GaAs (F-43m), ordered alloy with Si on 1 of 8 As sites, neutral Ga8As7Si cell of symmetry F-43m, in shear on (111) along [11-2], other stresses relaxed / r2SCAN meta-GGA / length of the most stretched Ga–As bond at 17.5% shear strain 2.503 Å / length of the most stretched Ga–As bond at 21% shear strain 2.512 Å / length of the most stretched Ga–As bond at 24.5% shear strain 2.523 Å / length of the most stretched Ga–As bond at 28% shear strain 2.536 Å / length of the most stretched Ga–As bond at 31.5% shear strain 2.551 Å / length of the most stretched Ga–As bond at 35% shear strain 2.571 Å